DFT results

Cu3Au (Pm-3m), (111) coherent twin boundary, in-plane biaxial strain of −2% (negative = compressive); PBEsol on r2SCAN geometries (remark: not checked against measurements); fault energy per unit area: 21.6 mJ/m²
Al3Sc (Pm-3m), isolated [100] wire in vacuum, 2.16 nm in diameter,, 88-atom Al66Sc22 repeat unit, axial transport at 300 K, atomic-sphere projection; DFT (r2SCAN) (remark: the k-mesh may miscount a channel); relative contribution of under-coordinated atoms to the ballistic conductance: 47.0 %
amorphous C96H54 (a-C:H, [H] = 36 at.%), one He atom, at the minimum-energy site of one simulation cell, centre 2.65 Å from the closest atom of the guest-free glass, closest contact He···H = 2.65 Å; r2SCAN on r2SCAN+rVV10 geometries (remark: not checked against measurements; the glass is a bond-switching model); solution energy (relative to the free gas, negative if bound): 0.00 eV
slab model of the monoclinic ZrO2 (110) surface (P21/c, free-standing, 8 cation layers), each face losing 1 O per 39 Å² and gaining 2 F for every O lost; r2SCAN+rVV10 (remark: not checked against measurements); surface energy per unit area (mean of both faces, relative to the crystal and free HF and H2O at 0 K): 0.53 J/m^2; formation energy relative to bulk monoclinic P21/c and gas-phase HF and H2O at 0 K: 159.6 meV per cation; oxygen-to-fluorine substitution energy of the bare film per O replaced by 2 F (reactant HF, byproduct H2O, negative if favorable): -2.840 eV; magnitude of the vacuum potential step across the slab: 0.00 eV; ΔIP vs. bare film (bulk VBM reference, mean of both surfaces): 2.24 eV
gas-phase dissociation BEt → B + C2H5; ωB97M-V//ωB97X-D3(BJ) (remark: not checked against measurements); dissociation energy at 0 K: 3.83 eV
Ru(0001) slab with a BH adsorbate layer, surface cell area 1.02 nm²; optB88-vdW//rev-vdW-DF2 (remark: lies above a mixture of thinner and denser layers in rev-vdW-DF2); average formation energy per adsorbate with respect to BH3 and H2 gases, 3.9 adsorbates/nm²: -1.74 eV; average formation energy per adsorbate with respect to BH3 and H2 gases, 9.8 adsorbates/nm²: -1.77 eV
isolated slab with 6 metal-atom layers built from bulk ferroelectric Pca21 Hf0.5Zr0.5O2 in the (001) orientation, polar axis ∥ c, alternating Hf/Zr planes, 1 HCl added per face per 26 Å², +/− faces from as-cut P; r2SCAN+rVV10 (remark: not checked against measurements); E(parent bulk) − E(monoclinic P21/c bulk): 39.3 meV per cation
4-layer stack of H-MoTe2 in AbA BaB AcA CaC stacking, stacking order: bottom → top, anions: uppercase; rev-vdW-DF2 (remark: not checked against measurements); interlayer spacing between layers 1 and 2 from the bottom (nearest atomic planes): 3.405 angstrom; interlayer spacing between layers 2 and 3 from the bottom (nearest atomic planes): 3.448 angstrom; interlayer spacing between layers 3 and 4 from the bottom (nearest atomic planes): 3.403 angstrom
amorphous InGaZnO4 generated with a cooling rate of 270 K/ps, O atom (of a hydroxyl; neighbours Zn at 2.05 Å (which has 4 O), In at 2.22 Å (5 O), In at 2.25 Å (6 O); H at 0.966 Å; 0.97 Å from the defect) at interstitial H (charge +1; as a hydroxyl; nearest metals Zn at 2.5 Å, In at 2.8 Å, In at 2.8 Å, Ga at 3.0 Å and In at 3.1 Å); HSE06 on r2SCAN geometries (remark: such values missed their lab check; a learned potential made the glass); ¹⁷O quadrupole coupling constant (C_Q): -6.39 MHz; asymmetry parameter of the nuclear quadrupole interaction: 0.26
amorphous In-Ga-Zn-O (In:Ga:Zn = 3:1:2), Zn atom (neighbours O at 1.91, 1.99, 2.06 and 2.18 Å; nearest metal Zn at 2.67 Å; 2.04 Å from the defect) at an O vacancy (charge +2; the missing O was bonded to 1 In, 2 Ga and 1 Zn; nearest metals Zn at 2.0 Å, In at 2.1 Å, Ga at 2.2 Å, Ga at 2.3 Å and In at 3.7 Å); DFT (r2SCAN) (remark: such values missed their lab check; a learned potential made the glass; includes a lasting rearrangement of the glass); ⁶⁷Zn quadrupolar coupling constant C_Q: -27.3 MHz; asymmetry parameter of the nuclear quadrupole interaction: 0.67
quartz (SiO2) (P3221), Mg–vacancy complex (Mg(Si)–V(O)), in the q = -2 charge state; DFT (r2SCAN) (remark: such values missed their lab check); initial-state O 1s core-level shift (CLS, binding-energy scale) from pristine bulk for one atom in the shell 3.3 Å from the defect center, higher in value of the shell's 2 site classes: -1.33 eV; initial-state O 1s BE shift vs. pristine bulk (one atom, 3.4 Å from defect center): -1.78 eV; initial-state O 1s BE shift vs. pristine bulk (one atom, 3.7 Å from defect center): -1.26 eV; initial-state O 1s BE shift vs. pristine bulk (one atom, 3.9 Å from defect center): -1.31 eV
reaction of [Cr(H2O)6]³⁺ with C2H2N3⁻ in water to give [Cr(C2H3N3)(OH)(H2O)4]²⁺ and H2O, ligand, in any protonation state: 1,2,4-triazole; ωB97M-V/SMD//B3LYP-D4 with 12 explicit outer waters (remark: this method missed its lab check; the method's mean absolute error on like measurements is 1.8 log units); common logarithm of the equilibrium binding constant at 25 °C: 8.2; standard reaction free energy ΔG° at 25 °C: -46.7 kJ mol⁻¹